Calculated properties

r²SCAN+rVV10//rev-vdW-DF2 run on reaction Mo(CH2CHCH2)Cp(CO)2* → Mo(cyclo[CCHCHCHCH])(CH2CHCH2)(CO)2* + H* on Mo(321) (remark: the same calculation in rev-vdW-DF2 missed its lab check) finished: E_TS relative to the gas-phase reactant = -5.41 eV
RPBE//rev-vdW-DF2 run on SiH3OC(CF3)(CHC(CF3)(O))* → hfac* + SiH3* on Ir(111), hfac: hexafluoroacetylacetonate (remark: the path may rise further; it probably has a faster way to split; only an estimate, as no saddle converged; further bonds break past the saddle) finished: E_TS relative to the gas-phase reactant = 0.54 eV
RPBE//rev-vdW-DF2 run on the reaction Rh(acac)(cod)* → Rh(cod)* + acac* on Rh(211) precovered with 11.2 H per nm², 1.78 nm² cell, acac: acetylacetonate, cod: 1,5-cyclooctadiene (remark: any barrier to entering the layer is left out; only an estimate, as no saddle converged; the top lies below the separated reactants or products) finished: E_TS relative to the gas-phase reactant = 0.89 eV
r²SCAN+rVV10//rev-vdW-DF2 run on the reaction Ru(CO)5* → Ru(CO)4* + CO* on Ru(0001) precovered with 10.1 O per nm², 1.59 nm² cell (remark: the same calculation in rev-vdW-DF2 missed its lab check on clean surfaces' barriers; the top lies below the separated reactants or products) finished: E_TS relative to the gas-phase reactant = -2.80 eV, change in transition-state energy from the clean surface, with both energies relative to the gas = 2.43 eV